Computed values

1. TaB2 (0001)/Sr3V2O8 (0001): r2SCAN+rVV10 (remark: this method failed a lab check: work of separation) ideal work of separation 0.972 J/m²
2. MoN (10−11) covered by Ni (111): r2SCAN+rVV10 ideal work of separation 3.51 J/m², W_ad (capped at 2γ_metal) 3.51 J/m², contact angle 65.1 degrees, interlayer distance at the interface 1.70 Å
3. Mg2NiO3 in Immm: r2SCAN+rVV10 calculated minimum direct band gap 3.16 eV
4. CuAlTe2 (110)/Na2Te (110), lattice match 2: r2SCAN+rVV10 ideal work of separation 0.406 J/m², shortest film–substrate distance 2.61 Å, potential step due to the interface dipole 1.04 eV
5. Ag (100)/In2Si2O7 (010), lattice match 3: r2SCAN+rVV10 (remark: this method failed a lab check: work of separation) ideal work of separation 1.45 J/m²
6. P63/mmc Pt2Si3(0001) on P-3m1 CaCd2P2(0001): r2SCAN+rVV10 (remark: this method failed a lab check: work of separation) ideal work of separation 1.26 J/m²
7. P42/mnm MgF2(101) on P42/mnm SnO2(101), fit 2: r2SCAN+rVV10 ideal work of separation 2.50 J/m², shortest film–substrate distance 1.99 Å, potential step due to the interface dipole -0.976 eV
8. NbSe2 (0001)/LiC (112): r2SCAN+rVV10 shortest film–substrate distance 3.02 Å, potential step due to the interface dipole 0.388 eV
9. C2/c Cu6Sn5(001) on C2/c Y2SiO5(20-1): r2SCAN+rVV10 (remark: this method failed a lab check: work of separation) ideal work of separation 0.861 J/m²
10. WS2 (0001)/BaO2 (001) interface: r2SCAN+rVV10 with HSE06 band edges E_v(WS2) - E_v(BaO2) 0.319 eV, E_c(WS2) - E_c(BaO2) -2.03 eV
11. Te2SO7 (010)/BaMg2Sb2 (10-11) interface: r2SCAN+rVV10 with HSE06 band edges E_v(Te2SO7) - E_v(BaMg2Sb2) -4.48 eV, E_c(Te2SO7) - E_c(BaMg2Sb2) -0.822 eV
12. Pmc21 ScAlN2(110) [wurtzite (10-10)] on F-43m GaAs(110): r2SCAN+rVV10 ideal work of separation 1.07 J/m², shortest film–substrate distance 1.95 Å, potential step due to the interface dipole -1.45 eV
13. CaPtF6 (01-12)/MnPS3 (001): r2SCAN+rVV10 ideal work of separation 0.188 J/m², shortest film–substrate distance 2.82 Å, potential step due to the interface dipole 0.109 eV
14. PtSTe/ZrSe2 heterobilayer: r2SCAN+rVV10 with HSE06 band edges (remark: unreliable, as it has next to no gap; this method failed a lab check: barrier for holes) E_v(ZrSe2) - E_v(PtSTe) -0.794 eV
15. Co3Ag gate on a-Al2O3: r²SCAN (remark: a learned potential made the glass) separated-electrode WF 3.99 eV, unrelaxed W_sep 0.710 J/m²
16. Ir (100)/CoCr2O4 (100): r2SCAN+rVV10 (remark: this method failed a lab check: work of separation) ideal work of separation 2.49 J/m²
17. tetragonal zirconia-structured HfO2 (101) covered by RuAl (110): r2SCAN+rVV10 with HSE06 band edges Schottky barrier Φ_n 2.37 eV
18. PtSTe/PtS2 heterobilayer: r2SCAN+rVV10 with HSE06 band edges E_c(PtSTe) - E_c(PtS2) 0.260 eV
19. Ca(OH)2 on PtS2: HSE06 with r2SCAN's spin-orbit shift calculated band gap of PtS2 2.62 eV, calculated band gap of Ca(OH)2 5.13 eV
20. cubic ZnS (100)/NaH (100) interface: r2SCAN+rVV10 with HSE06 band edges E_v(ZnS) - E_v(NaH) 0.613 eV, E_c(ZnS) - E_c(NaH) -0.879 eV
21. InGaAs2 (112) [zincblende (110)]/CuInSe2 (110), lattice match 2: r2SCAN+rVV10 ideal work of separation 1.25 J/m², shortest film–substrate distance 2.34 Å, potential step due to the interface dipole -0.180 eV
22. Cr3Hf gate on a-ZrO2: r2SCAN with HSE06 band edges (remark: a learned potential made the glass; doubtful) Schottky barrier Φ_p 4.07 eV
23. VC (001) covered by Ag (111): r2SCAN+rVV10 ideal work of separation 1.67 J/m², W_ad (capped at 2γ_metal) 1.67 J/m², contact angle 69.4 degrees, interlayer distance at the interface 2.40 Å
24. Zn0.375Cd0.625Se/Zn0.375Cd0.1875Mg0.4375S0.375Se0.625 on InP(001): HSE06 + spin-orbit coupling E_c(Zn0.375Cd0.1875Mg0.4375S0.375Se0.625) - E_c(Zn0.375Cd0.625Se) 0.611 eV, E_v(Zn0.375Cd0.625Se) - E_v(Zn0.375Cd0.1875Mg0.4375S0.375Se0.625) 0.447 eV, calculated band gap of Zn0.375Cd0.625Se 1.62 eV, calculated band gap of Zn0.375Cd0.1875Mg0.4375S0.375Se0.625 2.68 eV
25. InGaAs (56.25% In)/In0.5625Al0.0625Ga0.375As0.8125Sb0.1875 heterostructure (substrate: InP(001)): HSE06 + spin-orbit coupling E_c(In0.5625Al0.0625Ga0.375As0.8125Sb0.1875) - E_c(In0.5625Ga0.4375As) 0.104 eV, E_v(In0.5625Ga0.4375As) - E_v(In0.5625Al0.0625Ga0.375As0.8125Sb0.1875) -0.226 eV, calculated band gap of In0.5625Ga0.4375As 0.601 eV, calculated band gap of In0.5625Al0.0625Ga0.375As0.8125Sb0.1875 0.480 eV
26. In0.0625Al0.25Ga0.6875As/In0.3125Ga0.6875As0.8125P0.1875 heterostructure (substrate: GaAs(001)): HSE06 + spin-orbit coupling E_c(In0.3125Ga0.6875As0.8125P0.1875) - E_c(In0.0625Al0.25Ga0.6875As) -0.313 eV, E_v(In0.0625Al0.25Ga0.6875As) - E_v(In0.3125Ga0.6875As0.8125P0.1875) -0.142 eV, calculated band gap of In0.0625Al0.25Ga0.6875As 1.55 eV, calculated band gap of In0.3125Ga0.6875As0.8125P0.1875 1.09 eV
27. SrF2 (111)/SiO2 (001) (I-42d): r2SCAN+rVV10 shortest film–substrate distance 1.62 Å, potential step due to the interface dipole -3.47 eV
28. antimonene monolayer/Ru (11-20) interface: r2SCAN+rVV10 with HSE06 band edges (remark: the sheet didn't stay whole; this method failed a lab check: a barrier's change between two contacts, against spectra) Schottky barrier Φ_n 1.00 eV, Schottky barrier Φ_p 0.467 eV
29. Sr gate on a-HfSiO4: r²SCAN (remark: a learned potential made the glass) separated-electrode WF 2.57 eV
30. Ba2OTe (001)/trigonal SiO2 (01-11) interface: r2SCAN+rVV10 with HSE06 band edges E_v(Ba2OTe) - E_v(SiO2) 5.00 eV, E_c(Ba2OTe) - E_c(SiO2) -0.453 eV
31. Ba2MgWO6 (110)/ZnSe (110): r2SCAN+rVV10 ideal work of separation 0.646 J/m², shortest film–substrate distance 1.96 Å, potential step due to the interface dipole -1.15 eV
32. In/AlP (110) interface: r²SCAN interface energy 0.531 J/m²